* gas-phase dissociative ionization e⁻ + MgH(OMe) → MgH + OCH3⁺ (rearranged) + 2 e⁻: CCSD(T)//ωB97X-D3(BJ) (remark: not checked against measurements) thermochemical threshold energy at 0 K 11.41 eV
* ion-pair production in the gas phase (e + WClBr4 → WClBr3⁺ + Br⁻ + e): ωB97M-V//ωB97X-D3(BJ) (remark: not checked against measurements) thermochemical threshold energy at 0 K 6.66 eV
* the gas-phase dissociative electron attachment e⁻ + GaH2(OtBu) → GaH(OtBu)⁻ + H: r²SCAN-D4//ωB97X-D3(BJ) (remark: not checked against measurements) thermochemical threshold energy at 0 K 1.78 eV
* the gas-phase dissociative ionization e⁻ + SiMe2(NC4H8) → SiMe(NC4H8) + CH3⁺ + 2 e⁻, ligand: pyrrolidino: ωB97M-V//ωB97X-D3(BJ) (remark: not checked against measurements) thermochemical threshold energy at 0 K 11.68 eV
* gas-phase dissociative electron attachment e⁻ + Hacnac → CH3NHC(CH)CH3⁻ + CH3CO, parent molecule: 4-methylamino-3-penten-2-one: ωB97M-V//ωB97X-D3(BJ) (remark: not checked against measurements) thermochemical threshold energy at 0 K 3.78 eV
* electron-impact dissociative attachment of TaOF2 gas forming TaOF and F⁻: PBE0-D3(BJ)//ωB97X-D3(BJ) (remark: not checked against measurements) thermochemical threshold energy at 0 K 3.41 eV
* the gas-phase dissociative ionization e⁻ + RhOCl → RhCl + O⁺ + 2 e⁻: CCSD(T)//ωB97X-D3(BJ) (remark: not checked against measurements; a large triples correction) thermochemical threshold energy at 0 K 17.46 eV
* the gas-phase dissociative electron attachment e⁻ + BMe2(NH2) → BMe2⁻ + NH2: PBE0-D3(BJ)//ωB97X-D3(BJ) (remark: not checked against measurements) thermochemical threshold energy at 0 K 5.78 eV